Calculated properties

Crystal; Space group; System; Method; Result
AlNbO4; Cmmm; +1% biaxial strain in the (100) plane; DFT (r2SCAN); "energy relative to the unstrained cell 3.624 meV/atom; mean in-plane stress, positive in tension 5.963 GPa"
scheelite HfGeO4; -; biaxially strained by +2.4% in the (001) plane, cell otherwise fixed; DFT (r2SCAN); "energy relative to the unstrained cell 22.01 meV/atom; mean in-plane stress, positive in tension 13.48 GPa"
PbS2; I4/mcm, tetragonal; +3.6% [100] uniaxial strain; r2SCANh; "energy relative to the unstrained cell 3.428 meV/atom; uniaxial stress, positive in tension 1.342 GPa"
A15 Cr3Si; -; biaxially strained by -3% in the (111) plane, cell otherwise fixed; PET-OMAD-S (machine-learned potential); "energy relative to the unstrained cell 39.67 meV/atom; mean in-plane stress, positive in tension -20.78 GPa"
ZrSSe; P21/m, monoclinic; +1.5% isotropic strain within the (100) plane; rVV10; "energy relative to the unstrained cell 4.561 meV/atom; mean in-plane stress, positive in tension 1.929 GPa"
Si2N2O; Cmc21, orthorhombic; sheared by +1.12% between the [001] and [100] axes; PET-OMat-S (machine-learned potential); "energy relative to the unstrained cell 0.269 meV/atom; shear stress 0.646 GPa"
In4NSbPAs; Cm, monoclinic; +1.5% [010] uniaxial strain; optB88-vdW; "energy relative to the unstrained cell 0.593 meV/atom; uniaxial stress, positive in tension 0.615 GPa"
CsRbGeBr4; I4mm, tetragonal; +2% isotropic strain within the (110) plane; MACE-MPA-0+D3(BJ) (machine-learned potential); "energy relative to the unstrained cell 2.479 meV/atom; mean in-plane stress, positive in tension 0.493 GPa"